DFT results

LAK on r2SCAN geometries gives an In atom (neighbours O at 2.07, 2.11, 2.13, 2.20, 2.39 and 2.40 Å; nearest metal Zn at 2.84 Å; 5.5 Å from the defect) at an O vacancy with one H 2.8 Å away (charge 0; as H on metal; the missing O was bonded to 1 Ga and 3 Zn; the metals nearest to the vacant site are Zn at 1.9 Å, In at 2.2 Å, Zn at 2.6 Å, Zn at 2.7 Å and Zn at 3.1 Å) in amorphous InGaZnO4 (cooled at 3 K/ps) (remark: a learned potential made the glass; it may ionize in a larger cell; this form is never the stable one in HSE06) an integrated s spin density within the atom's PAW sphere of 0.002 electrons, a p component of the local spin magnetization in the PAW sphere of 0.001 electrons and a spin-up minus spin-down d occupation in the atom's PAW sphere of 0.000 electrons.